| formula | space group | case | theory | remark | result |
|---|---|---|---|---|---|
| Gd2Sn2O7 | Fd-3m | - | r²SCAN | - | root-mean-square displacement of Gd along one axis at 298 K 0.073 angstrom; root-mean-square displacement of Sn along one axis at 298 K 0.052 angstrom; root-mean-square displacement of O along one axis at 298 K 0.075 angstrom |
| IrAg2F6 | C2/m | - | r²SCAN | In frozen waves, with the same functional and other k-points, the mode nearest to the one at 582i cm⁻¹ lies at 556i, so that frequency is doubtful | percent a-axis strain at 1% volumetric strain -0.06; per cent change in b-axis length for a unit-cell volume change of 1 per cent 0.22; percent expansion of the c axis for 1% volume expansion 0.82 |
| Mg4SrBa3F16 | Cm | - | r²SCAN | - | mean vibrational wavenumber of the Ba sublattice 103 cm⁻¹; mean vibrational wavenumber of the Sr sublattice 122 cm⁻¹; mean vibrational wavenumber of the Mg sublattice 353 cm⁻¹; mean vibrational wavenumber of the F sublattice 269 cm⁻¹ |
| GaHgSbTe | R3m | - | HSE06 + SOC | - | undoped electrical conductivity over relaxation time at 300 K 0.26 ×10¹⁸ per Ω m s; undoped electrical conductivity over relaxation time at 600 K 0.86 ×10¹⁸ per Ω m s; undoped electrical conductivity over relaxation time at 900 K 1.7 ×10¹⁸ per Ω m s |
| shandite In2Co3S2 | - | - | r²SCAN | - | percent a-axis strain at 1% volumetric strain 0.30; percent expansion of the c axis for 1% volume expansion 0.39 |
| C2H3KN8O2 | P-1 | - | HSE06 | - | ε_inf 2.79; refr. index 1.67; birefringence magnitude 0.465; sub-gap reflectivity R 0.063; αel 15.1 Å³ per formula unit |
| Sc2TiO5 | Cmc21 | at 300 K | r²SCAN | - | grain-interior phonon thermal conductivity parallel to a at 100 nm grain size 6.5 W/(m K); intragranular κ_lat along the b axis (grain size 100 nm) 4.7 W/(m K); lattice contribution to the thermal conductivity along c within one grain of size 100 nm 5.8 W/(m K) |
| Ag2MgSnTe4 | I-4 | electrons | HSE06 + SOC | - | Seebeck coefficient S at T = 300 K and doping concentration 1e+18 cm⁻³ -275 uV/K; Seebeck coefficient S at T = 300 K and doping concentration 1e+19 cm⁻³ -154 uV/K; Seebeck coefficient S at T = 300 K and doping concentration 1e+20 cm⁻³ -74 uV/K; Seebeck coefficient S at T = 300 K and doping concentration 1e+21 cm⁻³ -26 uV/K |